According to DFT-r2SCAN, fluorcaphite (SrCa4P3O12F) has a density of states effective mass for electrons of 0.52 m₀, a N_c at 300 K of 9.3e+18 cm⁻³, a splitting between the lowest and second-lowest conduction bands of 0.52 eV, a hole effective mass of 12 m₀, a valence-band density-of-states effective mass of 12 m₀ and an effective density of states for holes at T = 300 K of 1.1e+21 cm⁻³.

According to r2SCAN+rVV10 shifted to the HSE06 gap, trigonal PuPbCsI6 (space group P312) has a direct absorption onset at α = 1 μm⁻¹ of 3.03 eV, a theoretical energy difference ΔE (absorption onset minus band gap) of 0.20 eV, a direct absorption onset at α = 10 μm⁻¹ of 5.00 eV, a direct optical absorption coefficient α at λ = 589 nm of 0.00 per μm and a η_max of an ideal 0.5 μm thick solar cell (direct transitions only) of 1.8 %.

At the DFT-HSE06 level, monoclinic TlLiNa2F6 (space group P21/c) shows a theoretical bandgap of 5.49 eV.

According to DFT-r2SCAN, tetragonal Pt4PdNi4 (space group I4/mmm) has an average interband contribution to Im(ε) in the 800–2500 nm range of 48.

At the DFT-r2SCAN level, Ca2Au3Zn2 (space group C2/m) shows an unscreened free-electron (Drude) plasma energy of 5.46 eV, a lowest principal unscreened plasma frequency of 4.58 eV, a lowest plasmon energy of 9.26 eV, a quasi-static Q_LSPR (−ε_1/ε_2) at 633 nm of 1.0, a solar energy absorption of an opaque layer of 28 % and a light transmittance τ_v of a 10 nm layer of 33 %.

According to r2SCAN+rVV10, tetragonal AlIn3Sb4 (space group I-42m) has a mean net atomic charge of In from Bader analysis of 0.53 e, a mean net atomic charge of Al from Bader analysis of 1.79 e and a mean net atomic charge of Sb from Bader analysis of -0.84 e.

At the DFT-r2SCAN level, Ti5ZnIn4 (space group P4/mmm) shows a 5p-projected electron count per In site in the occupied bands of 2.5 and a centroid of the occupied In 5p PDOS (E_F = 0) of -3.21 eV.

At the DFT-r2SCAN level, tetragonal Al4SrSb2O12 (space group I4/m) shows a C16 of -35.3 GPa.

At the DFT-r2SCAN level, rhombohedral AgSnS2O8 (space group R-3) shows a formation energy from the elements of -1.23 eV per atom.

According to DFT-HSE06, LiZnSb (space group F-43m) has a theoretical bandgap of 1.41 eV.

According to DFT-r2SCAN, tetragonal SnPd7P2Te2 (space group I4/mmm) has an unscreened free-electron (Drude) plasma energy of 4.77 eV, a lowest principal unscreened plasma frequency of 1.02 eV, a lowest plasmon energy of 16.18 eV, a quasi-static Q_LSPR (−ε_1/ε_2) at 633 nm of 0.56, a solar energy absorption of an opaque layer of 33 % and a light transmittance τ_v of a 10 nm layer of 21 %.

According to DFT-r2SCAN, orthorhombic Ga4Ca3 (space group Immm) has a mean net atomic charge of Ca from Bader analysis of 1.37 e and a mean net atomic charge of Ga from Bader analysis of -1.02 e.

At the DFT-r2SCAN level, Y5CuZn4 (space group P4/mmm) shows an elastic shear modulus of 36.6 GPa, an elastic modulus (E) of 92.8 GPa, a Poisson's ratio of 0.27, a ρ of 5.74 g/cm^3, a bulk modulus B of 67.0 GPa and an A_U of 0.31.

According to r2SCAN+rVV10, monoclinic La6P3TeS2 (space group C2/m) (remark: metallic, and in good metals electrons carry most of the heat) has a bulk-to-shear modulus ratio of 1.77, a v_l of 4.91 km/s, a S-wave velocity V_S of 2.79 km/s, a v_m of 3.10 km/s, a θ_Debye of 304 K and an amorphous limit of the lattice thermal conductivity of 0.63 W m⁻¹ K⁻¹.

According to DFT-r2SCAN, Y2CoCu (space group Amm2) has a 4d-projected electron count per Y site in the occupied bands of 2.2, a centroid of the occupied Y 4d PDOS (E_F = 0) of -1.78 eV, a 3d-projected electron count per Co site in the occupied bands of 7.9, a centroid of the occupied Co 3d PDOS (E_F = 0) of -1.77 eV, a 3d-projected electron count per Cu site in the occupied bands of 9.7 and a centroid of the occupied Cu 3d PDOS (E_F = 0) of -3.40 eV.

According to DFT-r2SCAN, Y8C3OSe3 (space group R-3m) (remark: metallic, and in good metals electrons carry most of the heat) has a bulk-to-shear modulus ratio of 1.50, a v_l of 5.87 km/s, a S-wave velocity V_S of 3.49 km/s, a v_m of 3.86 km/s, a θ_Debye of 419 K and an amorphous limit of the lattice thermal conductivity of 0.95 W m⁻¹ K⁻¹.